ωB97M-V//PBE0-D3(BJ) gives the gas-phase reaction Ga(iBu)3 → GaH(iBu)2 + Me2C=CH2 (remark: this method missed its lab check) a one-step activation enthalpy at 298 K of 128.1 kJ/mol, a ΔG‡ (298 K, 1 bar), one step of 131 kJ/mol, a ΔG‡ (500 K, 1 bar), one step of 131 kJ/mol and a ΔG‡ (700 K, 1 bar), one step of 130 kJ/mol.
CCSD(T)//PBE0-D3(BJ) predicts that the gas-phase reaction Bi(OEt)3 + NH3 → Bi(NH2)(OEt)2 + EtOH (remark: not checked against measurements; the saddle lies below the separated products; the barrier from the reactants' complex may be much higher) has an apparent enthalpy barrier of the single step at 298 K, relative to infinitely separated reactants of 36.8 kJ/mol.
optB88-vdW//PBE0-D3(BJ) gives the gas-phase reaction W((CH3)3CN)2(N(CH3)2)2 → WH((CH3)3CN)2(N(CH3)2) + CH3NCH2 (remark: the same calculation in ωB97M-V missed its lab check on main-group barriers) a ΔH‡(298 K), single step of 188.4 kJ/mol.
ωB97M-V//ωB97X-D3(BJ) predicts that the gas-phase reaction MoOF4 + Si(CH3)(OSiH3)3 → Mo(OSi(OSiH3)3)(CH3)F4 (second reactant: a molecular model of a methyl; surface modeled: a low-k organosilicate) (remark: not checked against measurements) has an enthalpy of the singlet transition state relative to the separated reactants at 298 K of 202.7 kJ/mol.
PBE0-D3(BJ) predicts that the gas-phase reaction Mg(NEt2)2 + NH3 → Mg(NH2)(NEt2) + HNEt2 (remark: not checked against measurements; the saddle lies below the separated products; the reactants first form a complex; the barrier from the reactants' complex may be much higher) has an apparent enthalpy barrier of the single step at 298 K, relative to infinitely separated reactants of -56.6 kJ/mol and an activation entropy ΔS‡ at 298 K and 1 bar, elementary step, referenced to the isolated reactants of -163 J/(mol K).
r2SCAN-D4//PBE0-D3(BJ) gives the gas-phase reaction Te(iPr)2 + HF → Te(iPr)F + C3H8 (remark: not checked against measurements; the barrier from the reactants' complex may be much higher) an apparent enthalpy barrier of the single step at 298 K, relative to infinitely separated reactants of 183.7 kJ/mol.
ωB97M-V//PBE0-D3(BJ) gives the gas-phase reaction Ru(C2H5)Cp(CO)2 → RuHCp(CO)2 + C2H4 (remark: this method missed its lab check on main-group barriers; a bond opens before this saddle, over an unknown barrier) a ΔH‡(298 K), single step of 199.0 kJ/mol.
ωB97M-V//PBE0-D3(BJ) predicts that the gas-phase reaction SbH2(OMe) → SbH + MeOH (remark: not checked against measurements; the products need a change of spin) has a one-step activation enthalpy at 298 K of 197.7 kJ/mol, a ΔG‡ (298 K, 1 bar), one step of 197 kJ/mol, a ΔG‡ (500 K, 1 bar), one step of 196 kJ/mol and a ΔG‡ (700 K, 1 bar), one step of 196 kJ/mol.
PW6B95-D3(BJ)//ωB97X-D3(BJ) gives the gas-phase silylation Al(C2H5)3 + Si2H6 → Al(C2H5)2(SiH3) + SiH3CH2CH3 (remark: not checked against measurements) an enthalpy of the singlet transition state relative to the separated reactants at 298 K of 98.6 kJ/mol.
CCSD(T)//PBE0-D3(BJ) gives the gas-phase reaction PdCp(allyl) + H2 → Pd(allyl)H + CpH (remark: not checked against measurements; the saddle lies below the separated products; oxidative addition wasn't searched) an apparent enthalpy barrier of the single step at 298 K, relative to infinitely separated reactants of 112.9 kJ/mol.
r2SCAN-D4//PBE0-D3(BJ) predicts that the gas-phase reaction GaEt3 + H2S → GaEt2(SH) + C2H6 (remark: not checked against measurements; the barrier from the reactants' complex may be much higher) has an apparent enthalpy barrier of the single step at 298 K, relative to infinitely separated reactants of 15.9 kJ/mol.
CCSD(T)//PBE0-D3(BJ) predicts that the gas-phase reaction AlH2(MeCp) → AlH3 + cyclo[C(CH2)CHCHCHCH] (remark: the same calculation in ωB97M-V missed its lab check on main-group barriers; the saddle lies below the separated products; a bond opens before this saddle, over an unknown barrier) has a ΔH‡(298 K), single step of 188.8 kJ/mol.